{"formula": "Sr2HfPtO6", "sg": "Fm-3m", "xc": "DD-RSH-CAM", "calculated smallest direct gap [eV]": 4.842, "median energy of the optical transitions [eV]": 10.42}
{"formula": "Pb2HfZrO6", "sg": "P4/mmm", "xc": "HSE06", "calculated smallest direct gap [eV]": 3.527}